monoclinic Ba2BiCu2S5 (010) (C2/m), 4.0 Å thick | optB88-vdW (remark: doubtful: it includes the strain energy of another functional's geometry) | surface formation energy 0.54 J/m^2
trigonal AsHg2K2Sb (11-20) (P3m1), 9.3 Å thick | PBEsol+D3(BJ) (remark: doubtful: it includes the strain energy of another functional's geometry) | surface formation energy 0.54 J/m^2
hexagonal Ge2LaMn3 (10-10) (P63/mmc), 3.5 Å thick | HSE06 (remark: doubtful: it includes the strain energy of another functional's geometry) | surface formation energy 0.69 J/m^2
trigonal AlSi2Y (10-11) (P-3m1), 13.5 Å thick | MACE-MPA-0 (machine-learned potential) | surface formation energy 1.36 J/m^2
trigonal InO3Si (11-20) (P-31m), 4.8 Å thick | PBEsol | surface formation energy 0.86 J/m^2
Ti4Nb3Pt2 (P-3m1), (10-10) surface, 7.7 Å film | r2SCAN | surface formation energy 2.52 J/m^2
Mg3La4Y (P4/mmm), (110) surface, 13.6 Å film | vdW-DF-cx (remark: doubtful: it includes the strain energy of another functional's geometry) | surface formation energy 1.06 J/m^2
V2Sn (I4/mmm), (101) surface, 15.2 Å film | HSE06 (remark: doubtful: it includes the strain energy of another functional's geometry) | surface formation energy 1.97 J/m^2
monoclinic O8Rb (100) (C2/m), 7.0 Å thick | r2SCAN (remark: doubtful: it includes the strain energy of another functional's geometry) | surface formation energy 0.08 J/m^2
orthorhombic Ge3La3Pd (100) (Imm2), 10.6 Å thick | HSE06 (remark: doubtful: it includes the strain energy of another functional's geometry) | surface formation energy 0.97 J/m^2
In2S2Se (C2/c), (001) surface, 8.9 Å film | PBEsol | surface formation energy 0.04 J/m^2
tetragonal Mo4Rh5Zn (101) (P4/mmm), 10.8 Å thick | PBEsol | surface formation energy 2.98 J/m^2
GaAl4P4As (Cm), (010) surface, 5.8 Å film | PET-OMat-S (machine-learned potential) | surface formation energy 0.86 J/m^2
ZrAgAl (P63/mmc), (11-20) surface, 9.1 Å film | PET-MAD-S 1.6 (machine-learned potential) | surface formation energy 1.60 J/m^2
TaNb8 (I4/mmm), (100) surface, 9.8 Å film | r2SCAN | surface formation energy 2.41 J/m^2
monoclinic F4Zr (001) (P21/c), 15.3 Å thick | HSE06 | surface formation energy 0.54 J/m^2
tetragonal FeNiSn2V2 (110) (I-42d), 8.1 Å thick | MACE-MPA-0 (machine-learned potential) | surface formation energy 1.41 J/m^2
tetragonal Co4CuSc5 (110) (P4/mmm), 4.3 Å thick | HSE06 (remark: doubtful: it includes the strain energy of another functional's geometry) | surface formation energy 1.77 J/m^2
tetragonal Bi3InTe4 (100) (I4/mmm), 12.8 Å thick | r2SCAN | surface formation energy 0.21 J/m^2
monoclinic SrZn3 (100) (C2/m), 10.6 Å thick | BEEF-vdW (remark: doubtful: it includes the strain energy of another functional's geometry) | surface formation energy 0.70 J/m^2
tetragonal AsBiGa2 (110) (I-42d), 19.1 Å thick | r2SCAN+rVV10+SOC (remark: doubtful: it includes the strain energy of another functional's geometry) | surface formation energy 0.66 J/m^2
L12 Pt3Sn (311) (Pm-3m), 3.6 Å thick | PBEsol | surface formation energy 1.71 J/m^2
tetragonal Ag4CoSc5 (110) (P4/mmm), 9.2 Å thick | MACE-MPA-0 (machine-learned potential) | surface formation energy 1.07 J/m^2
orthorhombic PtZn3 (100) (Pmmn), 6.5 Å thick | r2SCAN | surface formation energy 1.10 J/m^2
Y3Pd2 (P4/mbm), (100) surface, 11.5 Å film | optB88-vdW (remark: doubtful: it includes the strain energy of another functional's geometry) | surface formation energy 1.33 J/m^2
Al2PAs (Pmn21), (100) surface, 3.9 Å film | LDA (remark: doubtful: it includes the strain energy of another functional's geometry) | surface formation energy 0.79 J/m^2
Y2IrGa3 (P63/mmc), (10-10) surface, 9.4 Å film | HSE06 (remark: doubtful: it includes the strain energy of another functional's geometry) | surface formation energy 1.23 J/m^2
triclinic As2Co2CuO8 (001) (P-1), 12.4 Å thick | PBEsol | surface formation energy 0.32 J/m^2
MgYRh4Sb2 (R-3m), (11-20) surface, 8.9 Å film | r2SCAN | surface formation energy 1.16 J/m^2
trigonal BaGa2Pd2Y (11-20) (P-3m1), 9.0 Å thick | PET-MAD-S 1.6 (machine-learned potential) | surface formation energy 0.99 J/m^2
rhombohedral Al5P2Sb3 (11-20) (R3m), 6.2 Å thick | PET-OMat-S+D3(BJ) (machine-learned potential) | surface formation energy 0.78 J/m^2
tetragonal O4TaY (110) (I41md), 7.3 Å thick | sX-LDA (remark: doubtful: it includes the strain energy of another functional's geometry) | surface formation energy 1.16 J/m^2